tetragonal LuZn3Hf3F21 in P42_12, tetragonal
functional: PBE0
formation energy: -3.54 eV/atom

hexagonal W2Be2C3 in P6_3/mmc, hexagonal
functional: DFT-HSE06
formation energy: -0.22 eV/atom